Computed values

Compound, Space group, Theory, V/N [Å³/atom]
ZrAg5, Cmmm, HSE06, 18.5